DFT results

1. TiS2 [P-3m1], sheet, 2 layers: PBE+D3(BJ) energy of cleavage 0.6 J m⁻²
2. Pb₂Al₃GaO₈ [P1, triclinic]: DFT (PBEsol) ΔHf -2.3 eV/atom
3. GeSi2N4 [P21/m], neutral Ge vacancy, 28-atom cell: DFT (PBE) theoretical max. energy gap near EF 2.575 eV, theoretical highest occupied to lowest unoccupied eigenvalue gap 0.000 eV
4. Sc [Fm3̄m, cubic]: PET-MAD-S 1.6 (machine-learned potential) B0 45 GPa; vs experiment: Sc (P63/mmc): bulk modulus = 56.7 GPa (298 K)
5. WTe₂, Br on the Te site (site 1 of 2) in a sheet, x_Br = 12.5%: DFT (PBEsol) density of states N(E) averaged over approximately EF ± 0.4 eV 0.218 states/eV per atom
6. Si₃Ge₂Sn [P3m1, trigonal]: DFT (PBE) lattice parameter along the a axis 4.065 Å, lattice constant c 10.02 Å
7. MoN [P6₃/mmc, hexagonal], (101̄0) slab, slab thickness = 7.4 Å: DFT (PBE) average distance from each atom to its closest neighbor 2.120 Å, extent of the slab's atomic coordinates along the surface normal 6.320 Å, shortest interatomic contact 2.101 Å
8. GaAlO₃ [R32, rhombohedral], neutral vacancy on the Ga sublattice, 40-atom supercell: DFT-LDA cell spin magnetic moment 3 μB, max. atomic spin moment ms 0.282 μB
9. CuBiSCl2 [Cmcm], (100) surface, 6.0 Å film: PBEsol+D3 E_vac − E_CBM 4.5 eV
10. TiTaAlC [P-3m1], (11-20) surface, 6.2 Å film: r2SCAN meta-GGA E_vac − EF 3.6 eV
11. ZrTi₃S₆O₂ [Amm2, orthorhombic]: r2SCAN0 theoretical energy band gap 1.7 eV
12. MoFeAl [I4mm, tetragonal], (100) slab, slab thickness = 7.1 Å: RPBE (remark: doubtful) E_vac − EF 3.8 eV
13. Cu₂ZrPd [P4/mmm, tetragonal]: EAM (force field) (remark: doubtful: the cell and its end members may not have kept one structure) ΔH_mix relative to CuZr (Pm3̄m) and CuPd (Pm3̄m) -119.1 meV atom⁻¹
14. vulcanite CuTe: rVV10 theoretical energy band gap 0.0 eV
15. ZrGeTe4 [Cmc21], (110) surface, 11.5 Å film: HSE06@PBE E_vac − E_CBM 4.1 eV
16. As₂Sb₂SeTeS₄, 2D slab: DFT (PBEsol) (remark: doubtful) E_vac − E_CBM 4.9 eV
17. Mg₂ZnO₃ [Immm, orthorhombic], (010) slab, slab thickness = 8.6 Å: WC valence band maximum below the vacuum level 5.0 eV
18. RbC2N3 [Pbcm], neutral N interstitial, 24-atom cell: HSE06@PBE theoretical max. energy gap near EF 2.987 eV, theoretical highest occupied to lowest unoccupied eigenvalue gap 2.110 eV, cell spin magnetic moment 1 μB, max. atomic spin moment ms 0.132 μB
19. BaAl₄ [I4/mmm, tetragonal]: RPBE density of states N(E) averaged over approximately EF ± 0.2 eV 0.267 states/eV per atom
20. Sn₂GeSi [P3m1, trigonal], neutral Si-on-Sn antisite (next to 3 Ge and 1 Si), 32-atom cell, μi = μi(pure element): PBEsol+D3(BJ) (remark: doubtful: it includes the strain energy of another functional's geometry) E_f 0.3 eV
21. Al₂Se₂ClBr [Pmm2, orthorhombic], S on the Br site, at a (001) biaxial strain of -1.2% (ordered structure's axes), site fraction 1/4: PBE+D3 theoretical max. energy gap near EF 1.065 eV, theoretical highest occupied to lowest unoccupied eigenvalue gap 0.000 eV
22. monoclinic HfO₂, (001) slab, slab thickness = 10.5 Å: DFT (PBE) (remark: doubtful: the cells may differ in a second way, such as a distortion that only some of them made, so their differences needn't come from the stated change) E_vac − E_CBM 2.8 eV; vs experiment: HfO2 (phase not stated): electron affinity = 2.7 eV
23. NbSe₂, neutral vacancy on the Nb sublattice in a sheet, 36-atom supercell: DFT (PBE) E_vac − EF 5.5 eV
24. CoPd [R-3m], (11-20) surface, 4.0 Å film: DFT-LDA density of states N(E) averaged over approximately EF ± 0.2 eV 1.823 states/eV per atom, spin polarization around the Fermi energy -79.37 %, max. atomic spin moment ms 2.054 μB